DFT results

crystal  symmetry  case  method  remark  result
Hf4AlC2Se  P-6m2  -  MACE-MPA-0 (machine-learned potential)  -  polycrystalline shear modulus in the Voigt-Reuss-Hill approximation 97.62 GPa; VRH Young's modulus 242.0 GPa; C11 281.8 GPa; C12 89.54 GPa; C13 97.50 GPa; C33 259.9 GPa
O₂ScSn  R-3m  V_Sn×, 28-atom simulation cell, with respect to the elemental phases  r2SCAN+SOC  doubtful: it includes the strain energy of another functional's geometry  formation energy E_f 0.7 eV
Mo₂NiTi₃  P4/mmm  V_Mo×, 24-atom simulation cell, with respect to the elemental phases  DFT-LDA  doubtful: it includes the strain energy of another functional's geometry  formation energy E_f 2.2 eV
CuLa₃Se₇Si  P6₃  Br_Se (site 2 of 3), site fraction 1/14  DFT (PBEsol)  -  calculated largest energy gap near the Fermi level 1.456 eV; calculated energy gap between occupied and unoccupied states 0.000 eV